DFT results

A C atom (bonded to H, 2 C and Hf; one of 5 alike) of intact adsorbed HfCp(NMe2)3 on bare (111)-oriented iridium surface (adsorption density 0.98 nm⁻²) was studied in RPBE ΔSCF on r²SCAN+rVV10 geometries (remark: not checked against measurements; the hole is probably overscreened in this small cell; a charge-transfer final state, so the main line may lie higher), where its core-level C 1s binding-energy shift (relative to C bonded to H, 2 C and Hf in gaseous HfCp(NMe2)3, after adding the adsorbate-free surface's work function) equals 0.53 eV.
Within binary-encounter-Bethe (BEB) theory on Hartree-Fock orbitals with an ωB97M-V threshold, gaseous GeBr3I (name: tribromoiodogermane) (remark: not checked against measurements) is found to have a total electron ionization (EI) cross-section maximum of 19.3 Å² and an E(σ_max) for electron-impact ionization of 60 eV.
Al_Si at a single Shockley stacking fault (1SSF) of type (3,1) on (0001) in C1 Si1 (space group P6_3mc) (4H polytype, Zhdanov symbol read towards the Si-terminated face, charge state q = -1) was studied in HSE06 on r²SCAN geometries (VASP) (remark: not checked against measurements; uncertain by about 0.005 eV from the potential step across the fault), where its segregation energy (on the site nearest the fault plane, negative if bound, from the bulk's hexagonal site, from the side of the polar fault on which the guest's energy is lower) equals 0.012 eV and its segregation energy (on the lowest site near the fault, negative if bound, from the bulk's hexagonal site, from the side of the polar fault on which the guest's energy is lower) equals -0.067 eV.
Within r²SCAN-D4//ωB97X-D3(BJ), electron-impact polar dissociation of YCl gas to Cl⁻ + Y⁺ (remark: not checked against measurements; a ground state's spin is unsure) is found to have a thermodynamic threshold (T = 0 K) of 7.58 eV.
Within r²SCAN+rVV10//rev-vdW-DF2, Al(acac)(CH3)2* on Ni(111) (acac: acetylacetonate) (remark: the same calculation in rev-vdW-DF2 missed its lab check; some starts fell apart, so it may be short-lived) is found to have a surface binding energy of the adsorbate, E_b (negative if bound) of -1.90 eV and an energy of formation from Al(s), CH4(g), H2O(g) and H2(g) of 3.47 eV.
Within r2SCAN meta-GGA, the Σ17 (410)[001] symmetric tilt grain boundary in CsCl-type NiAl (remark: not checked against measurements) is found to have a γ_GB of 1.219 J m⁻² and an areal excess volume of 0.36 Å.
Within ωB97M-V/C-PCM//B3LYP-D4, oxidative attack of HO2⁻ on the Ge–H bond of the germanium model cluster GeH2(GeH3)-H in water (+3 explicit H2O, 1 M etchant, 1-step oxidation) (remark: this method missed its lab check) is found to have a Gibbs energy change ΔG for forming the prereaction complex from the separated reactants at 25 °C of 29.4 kJ mol⁻¹ and a relative free energy of the product complex (PC) at 25 °C, with the sum of the isolated reactants set to zero of -333.8 kJ mol⁻¹.
Within HSE06 ΔSCF, an O atom (bonded to 1 Si at 1.64 Å and 2 Hf at 2.12 to 2.31 Å; 2.6 Å from the defect's centre; 0.2 Å into the amorphous SiO2 from the interface) at interstitial H (charge -1; 0.5 Å into the amorphous SiO2 from the interface) in a stack of all-amorphous HfO2-on-SiO2 stack (remark: atoms' shifts narrowly missed their lab check; one small model of the interface; includes a wider rearrangement of the stack) is found to have an O 1s BE shift vs. the same atom without the defect of 0.58 eV.
Within CCSD(T)//PBE0-D3(BJ), the gas-phase reaction Zn(NMe2)2 → Zn(NMe2) + NMe2 (remark: not checked against measurements) is found to have a BDE_298 of 308.7 kJ mol⁻¹.
Within r²SCAN+rVV10, zinc- and zirconium-codoped wurtzite AlN, with 8.33% and 8.33% of cation sites occupied, respectively ((0001) film, equibiaxial strain +3%, one SQS realization (Al40Zn4Zr4N48), single polarization domain) (remark: not checked against measurements) is found to have a piezoelectric coefficient e33 of 2.53 C/m2, a piezoelectric coefficient e31 of -0.47 C/m2, a piezoelectric coefficient e15 of -0.13 C/m2 and an e31,f of -1.65 C/m2.
Within r2SCAN meta-GGA, wurtzite Al0.75Sc0.25N with 6.25% Mg on the cation sublattice compensated by V_N on 2.08% of N sites (zero stress, one Al33Sc12Mg3N47 SQS supercell, coherent switching path through the planar layered-hexagonal structure) is found to have a ½ΔP on switching, c-axis component of 108.5 μC/cm².
Within transition-state theory with Eckart tunneling on PBE0-D3(BJ)//ωB97X-D3(BJ), the vapor-phase conversion of HfCl4 and SiH(CH3)3 into HfHCl3 and SiCl(CH3)3 by exchange of ligands (remark: not checked against measurements) is found to have a log₁₀ of the second-order rate constant (cm³ molecule⁻¹ s⁻¹) in the infinite-pressure limit at 100 °C of -26.9, a log₁₀ of the second-order rate constant (cm³ molecule⁻¹ s⁻¹) in the infinite-pressure limit at 200 °C of -24.3, a log₁₀ of the second-order rate constant (cm³ molecule⁻¹ s⁻¹) in the infinite-pressure limit at 300 °C of -22.6 and a log₁₀ of the second-order rate constant (cm³ molecule⁻¹ s⁻¹) in the infinite-pressure limit at 400 °C of -21.4.